Formula, Space group, Functional, Theoretical density [g/cc], ⟨d_NN⟩ [angstrom], Unit-cell edge length b [angstrom], Lattice parameter c [angstrom], Average distance between Rb and its 10 nearest neighbours [angstrom], Average distance between K and its 10 nearest neighbours [angstrom]
KRbMnF₅, Pmmm, HSE06, 3.052, 2.168, 5.856, 6.147, 3.034, 2.933